DFT results

a learned potential, Reuss's bound at 300 K, on a structure that the potential relaxed and DFT didn't gives MgAl₆SiSb₈ (P4̄2m) a KR (300 K, MLIP) of 55.7 GPa.